At the DFT-PBEsol level, trigonal RuRhCo [P3m1, trigonal] shows a density of 11.57 g/cm³, a mean distance to the nearest neighbour of 2.548 Å, a lattice constant a of 2.651 Å, a lattice constant c of 12.40 Å and a mean distance from the Rh site to its 12 nearest neighbours of 2.616 Å. According to DFT-PBEsol, LiIn2GaI4 [P2/m] has a density of 4.918 g/cm³, a mean distance to the nearest neighbour of 3.161 Å, a lattice constant a of 7.875 Å, a lattice constant b of 4.518 Å, a lattice constant c of 8.148 Å and a β of the conventional cell of 108.6 °. According to DFT-PBEsol, monoclinic CaS2O5 [C2/c, monoclinic] has a density of 2.450 g/cm³, a mean distance to the nearest neighbour of 1.624 Å, a lattice constant a of 7.953 Å, a lattice constant b of 11.28 Å, a lattice constant c of 6.530 Å and a β of the conventional cell of 121.5 °. At the DFT-r2SCAN level, hexagonal Au2InSb2 [P63/mmc, hexagonal] shows a density of 10.19 g/cm³, a mean distance to the nearest neighbour of 2.849 Å, a lattice constant a of 4.661 Å, a lattice constant c of 13.04 Å and a mean distance from the Sb site to its 4 nearest neighbours of 2.836 Å. At the DFT-r2SCAN level, monoclinic Mo5Fe [C2/m, monoclinic] shows a density of 9.772 g/cm³, a mean distance to the nearest neighbour of 2.684 Å, a lattice constant a of 9.797 Å, a lattice constant b of 3.139 Å, a lattice constant c of 6.233 Å and a β of the conventional cell of 108.3 °. According to DFT-r2SCAN, tetragonal HfVO4 [P4/nmm, tetragonal] has a density of 8.327 g/cm³, a mean distance to the nearest neighbour of 2.108 Å, a lattice constant a of 3.464 Å, a lattice constant c of 9.753 Å and a mean distance from the V site to its 8 nearest neighbours of 2.089 Å. Experiment gives CaMnF6 (LiSbF6 type, R-3) a density of 3.07 g/cm³ (powder, X-ray density). According to DFT-r2SCAN, trigonal CaMnF6 [P312, trigonal] has a density of 3.208 g/cm³, a mean distance to the nearest neighbour of 1.869 Å, a lattice constant a of 5.069 Å, a lattice constant c of 4.863 Å and a shortest distance from Mn to another atom of 1.812 Å. According to DFT-r2SCAN, K2CaTiSe4 [P1] has a density of 3.673 g/cm³, a mean distance to the nearest neighbour of 2.737 Å, a lattice constant a of 8.219 Å, a lattice constant b of 8.907 Å and a lattice constant c of 10.73 Å. At the DFT-r2SCAN level, cubic Pb2ZrTaO6 [Fm-3m, cubic] shows a density of 9.361 g/cm³, a mean distance to the nearest neighbour of 2.194 Å, a lattice constant a of 8.219 Å and a mean distance from the Pb site to its 12 nearest neighbours of 2.906 Å. According to DFT-PBEsol, Ge5S3Se2 [Immm] has a density of 5.122 g/cm³, a mean distance to the nearest neighbour of 2.683 Å, a lattice constant a of 3.835 Å, a lattice constant b of 5.438 Å, a lattice constant c of 19.19 Å and a mean distance from the Ge site to its 6 nearest neighbours of 2.715 Å. As measured, Ag3Sn (Cu3Ti type (oP8), Pmmn) has a density of 9.93 g/cm³. At the DFT-r2SCAN level, cubic Ag3Sn [Fm-3m, cubic] shows a density of 9.656 g/cm³, a mean distance to the nearest neighbour of 2.912 Å, a lattice constant a of 6.726 Å and a mean distance from the Ag site to its 8 nearest neighbours of 2.912 Å. According to DFT-r2SCAN, cubic Ca2CdSn [Fm-3m, cubic] has a density of 4.633 g/cm³, a mean distance to the nearest neighbour of 3.309 Å, a lattice constant a of 7.642 Å and a mean distance from the Cd site to its 8 nearest neighbours of 3.309 Å.